DFT results

Formula	Symmetry	Theory	Remark	Excess enthalpy over a mechanical mixture of I4/mcm InTe and I4/mcm AlTe [meV per atom]
ordered Al₀.₅In₀.₅Te	I222, #23	LDA	doubtful: the cell and its end members may not have kept one structure	8.493
ordered Al₀.₇₅In₀.₂₅Te	I4̄2m, #121	MS0	doubtful: the cell and its end members may not have kept one structure	97.24